{"formula": "amorphous ternary oxide containing indium and gallium in a mole ratio of 2 to 1", "case": "Ga atom (bonded to 4 O; 3.10 Å from the defect) at an O vacancy holding one H (charge +1; as H on metal; the missing O was bonded to 2 In and 1 Ga; nearest metals In at 1.9 Å, In at 2.1 Å, Ga at 2.6 Å, Ga at 3.1 Å and Ga at 3.3 Å)", "xc": "r²SCAN", "remark": "such values missed their lab check; a learned potential made the glass", "⁷¹Ga quadrupole coupling C_Q (eQV_zz/h) [MHz]": 20.7, "electric field gradient asymmetry parameter": 0.50}
{"formula": "unsupported 6-cation-layer HfO₂ (110) slab cleaved from the tetragonal P42/nmc phase", "case": "3 adsorbed H₂O per face per 26 Å² surface unit cell, indices based on a 3.6 × 3.6 × 5.2 Å unit cell", "xc": "r2SCAN+rVV10", "remark": "the same calculation in HSE06 missed its lab check; some molecules are loosely bound and turn easily; sensitive to the arrangement of H; the k-mesh can miss a band edge", "ionization energy (IE) from the bulk VBM to the mean vacuum level of the two faces [eV]": 6.06}
{"formula": "reaction Rh(acac)(CO)2* → Rh(CO)2* + acac* on Rh(111) precovered with 23.5 B per nm²", "case": "1.57 nm² cell, acac: acetylacetonate", "xc": "r2SCAN+rVV10//rev-vdW-DF2", "remark": "the same calculation in rev-vdW-DF2 missed its lab check on clean surfaces' barriers; the layer has a lower arrangement that the search missed; the saddle has no imaginary mode on a rigid slab; the surface itself rearranges; the search may have missed a lower arrangement of the layer; the slab's lower magnetic state isn't used", "transition-state energy relative to the gas-phase reactant [eV]": -1.71}
{"formula": "corundum (Al₂O₃)", "case": "complex of germanium on the aluminum site and silicon on the aluminum site, charge -2, atom: Ge with 3 O at 2.01 Å, 1 Si at 2.21 Å and 1 Al at 2.56 Å, part of the defect", "xc": "r²SCAN", "ground-state Bader charge of Ge [e]": 0.54}
{"formula": "antipolar Pbca-ZrO₂ with 3.12% of the host cations replaced by calcium and 1.56% of the oxygen sites left vacant to compensate", "case": "coherent with the (001) plane of the polar phase at -2% biaxial strain, in its own most stable orientation, one SQS supercell (Zr₃₁CaO₆₃)", "xc": "r²SCAN", "remark": "not checked against measurements", "film energy relative to the polar orthorhombic phase (Pca2_1) film [meV per formula unit]": -38.3}
{"formula": "gaseous COI2", "case": "name: diiodooxocarbon", "xc": "ωB97X-D3(BJ)", "ZPVE [eV]": 0.241}
{"formula": "Pt(CH₂CHCH₂)₂(ads) → Pt(CH₂CHCH₂)(CH₂CHCH)(ads) + H(ads) on Si-terminated PtSi(011) (axes b < a < c)", "xc": "harmonic transition-state theory on RPBE//rev-vdW-DF2", "remark": "the barrier may be too low, as DFT didn't follow the whole path", "log10 of the forward rate constant in s⁻¹ at 200 °C": 3.9, "log10 of the forward rate constant in s⁻¹ at 300 °C": 5.4, "log10 of the forward rate constant in s⁻¹ at 400 °C": 6.4, "log10 of the backward rate constant in site⁻¹ s⁻¹ at 300 °C and unit coverages": 3.6, "common logarithm of the reaction probability per molecule striking the surface from the gas at 300 °C": 0.0}
{"formula": "gaseous SnCl(OH)3⁺", "case": "doublet, cation of: chlorotrihydroxotin", "xc": "ωB97X-D3(BJ)", "Sn–Cl separation [Å]": 2.225, "shortest center-to-ligand Sn-O distance [Å]": 1.890, "longest centre–ligand distance r_max(Sn–O) [Å]": 2.008, "minimum bond angle θ(Cl–Sn–O) [deg]": 113, "widest angle at tin between Sn–Cl and Sn–O bonds [deg]": 127, "min ∠O-Sn-O [deg]": 68}
{"formula": "NH₂/NH-terminated β-Si₃N₄(0001) with 6.0 NH₂ nm⁻² and 6.0 NH nm⁻²", "case": "Si atom (in C5H15N2Si; bonded to 2 N and C, and to N of the surface) of the adsorbed product of the step N-H* + SiMe2(NMe2)2 → N-SiMe(NMe2)2* + CH4, θ = 0.67 nm⁻²", "xc": "r2SCAN ΔSCF on r2SCAN+rVV10 geometries", "remark": "its lab check passed, but had no case like this; the product may have lower forms", "BE(Si 2p3/2) relative to E_vac of the surface prior to adsorption (single-line experimental calibration) [eV]": 105.03, "binding energy offset of the silicon 2p3/2 photoemission peak from the substrate's own peak [eV]": 0.36, "Si 2p3/2 initial-state shift vs. the substrate line [eV]": -0.04, "final-state (screening) contribution to the Si 2p3/2 binding energy shift from the substrate line [eV]": 0.40}
{"formula": "Te-substituted 4H-SiC (P63mc, 2.08% of C atoms replaced, dopant density 1.0×10²¹ cm⁻³)", "case": "periodic array of neutral dopants, site beside 4 Si (hexagonal), at the undoped r2SCAN lattice, site symmetry m, no spin-orbit coupling", "xc": "HSE06 on r2SCAN geometries", "remark": "not checked against measurements; another form is close in energy, and other methods may prefer it; one dopant per cell can't show mixed charge states", "host-band free-carrier count per dopant": 0.00}
{"formula": "a-In–Ga–Zn–O with cation ratio In:Ga:Zn = 3:1:1", "case": "O atom (bonded to 2 In and 1 Ga at 1.88 to 2.19 Å), defect-free quenched configuration #3", "xc": "r²SCAN", "remark": "such values missed their lab check; a learned potential made the glass; the sign means little, as η is near 1", "¹⁷O quadrupolar coupling constant C_Q [MHz]": -3.15, "electric field gradient asymmetry parameter": 0.91}
{"formula": "amorphous ternary oxide containing indium and gallium in a mole ratio of 1 to 1", "case": "O atom (bonded to 1 In and 2 Ga; 2.73 Å from the defect) at an O vacancy (charge +2; the missing O was bonded to 3 In and 1 Ga; nearest metals Ga at 2.0 Å, In at 2.3 Å, In at 2.5 Å, In at 2.7 Å and In at 3.3 Å)", "xc": "LAK on r2SCAN geometries", "remark": "such values missed their lab check; a learned potential made the glass", "¹⁷O quadrupolar coupling constant C_Q [MHz]": 3.85}
{"formula": "gas-phase reaction Se(OiPr)2 → Se(OH)(OiPr) + propene", "xc": "PBE0-D3(BJ)", "remark": "not checked against measurements", "one-step activation enthalpy at 298 K [kJ/mol]": 220.6, "one-step activation entropy at 298 K and 1 bar [J/(mol K)]": 14}
{"formula": "reaction NbH3Cp2(g) + 8 SiH3Cl(g) → NbSi2(s) + 2 cyclo[CH(SiH3)CHCHCHCH](g) + 4 SiCl2(g) + 21/2 H2(g)", "xc": "rev-vdW-DF2", "remark": "this method missed its lab check, putting depositions too far uphill", "E_elec(products) − E_elec(reactants) [eV]": 4.41, "reaction free energy ΔG(T = 200 °C, pi = 1 bar for each gas) [eV]": -0.56, "reaction free energy ΔG(T = 300 °C, pi = 1 bar for each gas) [eV]": -1.48, "reaction free energy ΔG(T = 400 °C, pi = 1 bar for each gas) [eV]": -2.42}
{"formula": "extra O atom at an interstitial site near the amorphous Al₂O₃/amorphous InGaZn₄O₇ interface", "case": "in amorphous Al₂O₃, 1.4 Å from interface 2, coordinated by 2 Al and 1 In in charge state +1 and by 2 Al and 1 In in charge state -2", "xc": "TASK", "remark": "one site in one model; shallow levels aren't counted; the defect moves or rebonds away from this site; its depth differs with its charge", "energetically favored charge state with the Fermi level at the top of the valence band of amorphous InGaZn₄O₇ [e]": 0.00, "equilibrium defect charge in the n-type limit, EF = EC of amorphous InGaZn₄O₇ [e]": -2}
{"formula": "orthorhombic LuSi", "sg": "Cmcm", "case": "r2SCAN-optimized geometry with lattice parameters c < a < b", "xc": "r2SCAN + SOC + Boltzmann transport with a constant mean free path", "remark": "the same calculation in r2SCAN missed its lab check; so anisotropic that a polycrystal's value can lie far from the mean", "single-band carrier concentration at 295 K from the absolute value of the mean RH [×10²² cm⁻³]": 8.85, "Hall mobility per nanometre of carrier mean free path (T = 295 K) [cm2/V·s]": 0.442}
{"formula": "oxygen vacancy in amorphous indium–gallium–zinc oxide (In:Ga:Zn atomic ratio 4:1:1)", "case": "sample #2, 174 atoms", "xc": "DD-PBE0 + transition-state theory with r2SCAN prefactors", "remark": "a learned potential made the glass; not checked against measurements; the highest saddle's energy is only estimated; corrected for the glass's own relaxation", "log₁₀(D / cm² s⁻¹) at 100 °C for EF = E_CBM, including trapping at q = 0": -21.8, "log₁₀(D / cm² s⁻¹) at 200 °C for EF = E_CBM, including trapping at q = 0": -17.5, "log₁₀(D / cm² s⁻¹) at 300 °C for EF = E_CBM, including trapping at q = 0": -14.8, "log₁₀(D / cm² s⁻¹) at 400 °C for EF = E_CBM, including trapping at q = 0": -12.9}
{"formula": "clean Ru(0001)", "case": "C atom (in C8H8O2Ru; bonded to 2 H and 2 C; one of 2 alike) of reacted tricarbonyl(1,3-cyclohexadiene)ruthenium (split into C8H8O2Ru (on Ru) and CO (on Ru)), θ = 0.99 nm⁻²", "xc": "RPBE ΔSCF on r2SCAN+rVV10 geometries", "remark": "not checked against measurements; other products may be lower; a charge-transfer final state, so the main line may lie higher", "core-level C 1s binding-energy shift (relative to C bonded to 2 H and 2 C in gaseous Ru(chd)(CO)3, after adding the adsorbate-free surface's work function) [eV]": -1.06}
{"formula": "bare RuAl(110) surface", "case": "O atom (bonded to H and C, and to Al of the surface; donating an H bond to O) of intact adsorbed acetylacetone (enol), θ = 1.00 nm⁻²", "xc": "r2SCAN+rVV10", "bond length d(O-H) [Å]": 1.01, "bond length d(O-C) [Å]": 1.45, "d(O–Al_surf) [Å]": 2.03, "H-to-acceptor separation in the H bond donated to oxygen [Å]": 1.62, "Δz above the uppermost heavy atom of the adsorbate-free surface [Å]": 2.1}
{"formula": "clean Cu(111)", "case": "reaction Hf(NMe2)4 → C8H23HfN4* + H* (by C-H scission; Hf(NMe2)4 = tetrakis(dimethylamido)hafnium) at a full inhibitor layer of 1,2,4-triazole (bound by triazole → C2H2N3* + ½ H2; 5.4 per nm²), less one molecule per cell,, in-plane cell area 1.48 nm²", "xc": "r2SCAN+rVV10", "remark": "not checked against measurements; the inhibitors move aside, over an unknown barrier", "ΔETS (vs. separated reactants) [eV]": -1.05, "ΔE‡ (from the adsorbed state) [eV]": 0.53, "energy change of reaction from isolated reactants to adsorbed products [eV]": -2.04}
{"formula": "gas-phase dissociation ZnMe(OH) → ZnMe + OH", "xc": "ωB97M-V//ωB97X-D3(BJ)", "remark": "not checked against measurements", "bond dissociation energy D_0 [eV]": 4.37}
{"formula": "amorphous InGaZnO₄ with 6.9 OH groups/nm²", "case": "surface O atom (bonded to H and Zn, and to Si of the adsorbate; donating an H bond to O; 0.8 Å below the adsorbate-free surface's top heavy atom; one of 2 alike) beside intact adsorbed Si2Cl6, θ = 0.86 nm⁻²", "xc": "HSE06 ΔSCF on r2SCAN+rVV10 geometries", "remark": "its lab check passed, but had no case like this; one small patch, and a learned potential made the glass; the surface is metastable, as it has a lower form; at best metastable, as a reacted form is lower; a bond of the surface opens", "BE(O 1s) relative to E_vac of the surface prior to adsorption (single-line experimental calibration) [eV]": 536.93, "binding energy offset of the oxygen 1s photoemission peak from the substrate's own peak [eV]": 2.39}
{"formula": "amorphous SiO_x (x = 1.75) in a supercell of composition Si₄₀O₇₀", "case": "reaction Si-Si + HF → Si-F + H-Si of one molecule with one Si-Si bond, single site chosen for a low-energy TS: bond length 2.37 Å, Si under attack bound to 3 O and 1 Si, departing Si bound to 3 O and 1 Si with angles of 107°, 110° and 112° to that bond", "xc": "r2SCAN+rVV10", "remark": "this method missed its lab check on reaction energies; the glass is a bond-switching model", "net reaction energy E_rxn (reference: molecule in vacuum and empty glass matrix, negative values favorable) [eV]": -1.62}
{"formula": "SiMe3(NHSiMe3) adsorbed on Ge(100)-(2×1), with one Cl on each dimer atom", "case": "coverage 0.78 per nm², intact", "xc": "r2SCAN+rVV10", "Bader net charge on the adsorbed molecule or its fragments [e]": 0.03, "vacuum level shift upon adsorption [eV]": -0.05}